DFT results

| Formula | Case | Method | Remark | Result |
|---|---|---|---|---|
| O vacancy with added H near the amorphous La$_2$O$_3$/amorphous SiO$_2$ interface | 0.3 Å into the amorphous SiO2 from interface 1 | HSE06 | one site in one model; a metastable level; includes a wider rearrangement of the stack; its depth differs with its charge; this method missed its lab check | defect level (0/-1) above E$_V$ of a-La$_2$O$_3$ 3.49 eV |
| an O vacancy near the interface of amorphous La2O3 on amorphous HfO2 | 0.4 Å into the amorphous HfO2 from interface 2, at a site bonded to 3 Hf + 1 La | TASK | one site in one model; not converged with the cell's size; a lower structure may be missing; the same calculation in HSE06 missed its lab check | defect level (+2/0) above E$_V$ of a-La$_2$O$_3$ 3.19 eV |